Computed values

Q: What does r²SCAN+U give for Eu2Cu(SO4)2(OH)4 in P21/c?
A: The spontaneous magnetization is 0.65 T.

Q: What does r2SCAN give for SrNiIO6 in C2?
A: The compression modulus is 103 GPa.

Q: What does r²SCAN+U give for CrO in Cccm?
A: The electron density-of-states effective mass is 2.1 mₑ, the Nc at room temperature is 7.7e+19 per cm³, the gap to the next-higher conduction band in the same spin channel is 0.00 eV, the hole mass is 2.1 mₑ, the mdh* is 2.0 mₑ and the valence-band effective DOS at room temperature is 7.3e+19 per cm³.

Q: What does HSE06 give for HP-Bi2O3 in P31c?
A: The theoretical min. direct gap is 2.63 eV, the theoretical SOC-corrected band gap is 2.51 eV and the theoretical direct band gap with SOC is 2.51 eV.
Measurements on Bi2O3 (α, monoclinic, P21/c) find a band gap of 2.85 eV. Measurements on Bi2O3 (β, tetragonal, P-421c) find a band gap of 2.58 eV.

Task: estimate the r2SCAN result for LaY2Ni4Ga2 in C2/m.
Answer: ⟨V_Bader⟩(La) 22.7 Å3, ⟨V_Bader⟩(Y) 16.3 Å3, ⟨V_Bader⟩(Ni) 17.6 Å3 and ⟨V_Bader⟩(Ga) 19.3 Å3

Task: estimate the r²SCAN+rVV10 result for Sr2(CN2)I2 in C2/m.
Answer: distance to the convex hull 0.0 meV per atom, cohesive energy 4.86 eV per atom, D_calc 4.06 g/cm^3 and SOC-corrected formation energy -1.412 eV per atom

Task: estimate the r²SCAN+rVV10 result for C10H10N2O7S2Zn2 in C2/c.
Answer: conduction-band mass along the layers 5.7 mₑ, electron density-of-states effective mass 7.2 mₑ, Nc at room temperature 4.8e+20 per cm³, splitting between the lowest and second-lowest conduction bands 0.00 eV, hole mass 7.2 mₑ and effective mass of holes within the layers 6.9 mₑ

Q: What does r2SCAN give for Ca3PdP2 in Pnma?
A: The conduction-band effective mass along b is 0.93 mₑ, the electron effective mass along c is 0.93 mₑ and the electron effective mass along a is 1.4 mₑ.

Task: estimate the r²SCAN shifted to the HSE06 gap result for spinel MgAl2S4.
Answer: photon energy hν at the 10 per micron onset of direct absorption 5.24 eV, absorption coefficient at 589 nm from direct transitions 0.00 per μm and ideal PCE at 0.5 μm absorber thickness (direct transitions only) 0.0 %

Task: estimate the r2SCAN result for Rb5Nb3OF18 in I4cm.
Answer: number of 2p electrons per fluorine atom in filled states 5.6 and DOS-weighted average of E − E_VBM over occupied F 2p states -1.73 eV

Q: What does HSE06 give for LiTlSrF6 in P312?
A: The theoretical band gap is 5.67 eV.

Q: What does r²SCAN+rVV10 give for Cs3GaAs2 in P21/c?
A: The mean Bader charge on cesium atoms is 0.71 e, the mean Bader charge on gallium atoms is 0.45 e and the mean Bader charge on arsenic atoms is -1.28 e.